First-principles data

Te₄Sb₃AsBr₄ (space group Cm) was studied in PET-MAD-S 1.6+D3(BJ) (machine-learned potential), where its lowest optical phonon at the zone centre (negative if imaginary) equals 34.67 cm⁻¹.
Within r2SCAN meta-GGA, manganese nickel fluoride (MnNiF₆) (space group R3̄) (remark: without LO-TO splitting) is found to have a highest zone-center phonon frequency of 601 cm⁻¹.
Sc₄Mo₂AsTe (space group Cmmm) was studied in HSE06 hybrid DFT (remark: without LO-TO splitting), where its highest zone-center phonon frequency equals 267 cm⁻¹.
Within r2SCAN meta-GGA, ZrZnAl2 (space group P4/mmm) is found to have a lowest optical phonon at the zone centre (negative if imaginary) of 136.7 cm⁻¹.
Zn₃Sc₂Os intermetallic (space group P4/mmm) (on the lattice of Mg3Sc2Os) was studied in LDA (VWN), where its calculated band gap equals 0.00 eV.
Within r2SCAN meta-GGA, ordered In₀.₈₇₅Al₀.₁₂₅P (space group R3m) is found to have a calculated smallest direct gap of 1.224 eV.
MgSeO₄ (space group I4̄) was studied in r2SCAN meta-GGA, where its lowest optical phonon at the zone centre (negative if imaginary) equals 99.80 cm⁻¹.
Within DFT-LDA, CuGaGe (space group F-43m) is found to have a lowest optical phonon at the zone centre (negative if imaginary) of 155.3 cm⁻¹.
Mn₂CoGa intermetallic (space group F4̄3m) (+3.6% biaxial strain in the (001) plane) was studied in rSCAN, where its density of states within about 0.2 eV of the Fermi level equals 0.292 states/eV per atom, its mean Fermi velocity equals 5.683 10⁵ m/s, its spin polarisation near the Fermi level equals 46.74 %, its largest spin moment on one atom equals 3.614 μB, its energy relative to the unstrained cell equals 8.254 meV/atom and its mean in-plane stress, positive in tension equals 3.289 GPa.
Within r2SCAN meta-GGA, RbAgSb₂S₄ (space group C2) is found to have a lowest optical phonon at the zone centre (negative if imaginary) of -48.35 cm⁻¹.
Sc₂RhPt intermetallic (space group P4/mmm) was studied in r²SCAN-L, where its density of states within about 0.2 eV of the Fermi level equals 0.531 states/eV per atom and its mean Fermi velocity equals 5.512 10⁵ m/s.
Within DFT (PBEsol), TiMn₂Ga intermetallic (space group Fm3̄m) (-2.4% biaxial strain in the (001) plane) is found to have a density of states within about 0.2 eV of the Fermi level of 0.541 states/eV per atom, a mean Fermi velocity of 1.965 10⁵ m/s, a spin polarisation near the Fermi level of -81.18 %, a largest spin moment on one atom of 1.729 μB, an energy relative to the unstrained cell of 11.19 meV/atom and a mean in-plane stress, positive in tension of -5.934 GPa.
Mg2Al2S3Te2 (space group P-3m1) was studied in PBEsol+D3, where its mean electron effective mass equals 0.34 electron masses.
SbSeO (space group I4/mmm) was studied in DFT (PBEsol), where its lowest optical phonon at the zone centre (negative if imaginary) equals -46.51 cm⁻¹.
Sc₂HfPt₃ intermetallic (space group Immm) was studied in SevenNet-l3i5 (machine-learned potential), where its volume equals 19.1 Å³ per atom.
ScMnCuPt intermetallic (space group F4̄3m) was studied in HISS (remark: without LO-TO splitting), where its highest zone-center phonon frequency equals 248 cm⁻¹.
Within DFT-LDA, Ti₂TaW₅ intermetallic (space group C2/m) (remark: doubtful: it includes the strain energy of another functional's geometry) is found to have an energy of mixing from TiW3 and TiTa3 in the Immm structure of 2.709 meV/atom.
Within MACE-MPA-0 (machine-learned potential), Zn₇Se₆Te (space group R3m) is found to have a shear modulus (Hill average) of 24.20 GPa, a Young's modulus (Hill average) of 63.13 GPa, an elastic constant C11 of 92.48 GPa, an elastic constant C12 of 37.13 GPa, an elastic constant C13 of 30.76 GPa and an elastic constant C33 of 102.2 GPa.
SnSi₄Ge₂C (space group Pm) was studied in r2SCAN meta-GGA, where its volume equals 19.5 Å³ per atom.
Within HSE12, lanthanum nickel aluminum germanide (LaNiAl₄Ge₂) (space group R3̄m) is found to have a density of states within about 0.2 eV of the Fermi level of 0.154 states/eV per atom.
cesium lead bromide (CsPbBr₃) (space group R3̄c) (+1.5% biaxial strain in the (0001) plane) was studied in MACE-MPA-0+D3(BJ) (machine-learned potential), where its lowest optical phonon at the zone centre (negative if imaginary) equals 12.75 cm⁻¹.
SrNiMn₂ intermetallic (space group R3m) was studied in r2SCAN meta-GGA (remark: not the ground state), where its formation energy equals 0.07 eV per atom.
Within DFT (PBEsol), TaMoN2 (space group Cmc21) is found to have a density of 12.29 g/cm³, a mean distance to the nearest neighbour of 2.175 Å, a lattice constant a of 5.681 Å, a lattice constant b of 5.776 Å, a lattice constant c of 5.020 Å and a mean distance from the Mo site to its 6 nearest neighbours of 2.197 Å.
Au₅Cu intermetallic (space group P4/mmm) was studied in PET-OMAD-S (machine-learned potential), where its volume equals 16.0 Å³ per atom.
Within DFT-LDA, MgBeSi₂P₄ (space group I4̄) is found to have a mean electron effective mass of 0.41 electron masses.
NiPSe (space group P3m1) (on the lattice of NiPTe) was studied in MS2, where its density of states within about 0.2 eV of the Fermi level equals 0.287 states/eV per atom and its mean Fermi velocity equals 6.678 10⁵ m/s.
Within PET-OMAD-S (machine-learned potential), CsKNa2Te2 (space group P-3m1) is found to have a formation energy of -0.98 eV per atom.
Within HSE06 hybrid DFT, TiPt₄Al intermetallic (space group Cmmm) (+1% biaxial strain in the (001) plane) is found to have a volume of 15.1 Å³ per atom.
FeIr5 (space group Cmmm) (+2.4% uniaxial strain along [100]) was studied in r2SCAN meta-GGA, where its density of states within about 0.4 eV of the Fermi level equals 0.901 states/eV per atom, its highest zone-centre vibration of the computed cell equals 219.1 cm⁻¹, its largest spin moment on one atom equals 3.260 μB, its energy relative to the unstrained cell equals 8.993 meV/atom and its uniaxial stress, positive in tension equals 8.656 GPa.
ordered Sr₀.₅Ca₀.₅I₂ (space group P2/m) (+2% biaxial strain in the (100) plane) was studied in HSE06+BSE, where its refractive index at 589 nm with excitons equals 2.110.
Within GW (G0W0@r²SCAN), magnesium cadmium oxide (Mg₂CdO₃) (space group P3̄m1) (at 6 GPa) is found to have a calculated band gap of 4.29 eV.
CdZn₄Se₄Te (space group R3m) (-0.8% biaxial strain in the (11-20) plane) was studied in DFT (PBEsol) (remark: without LO-TO splitting), where its highest zone-center phonon frequency equals 232 cm⁻¹.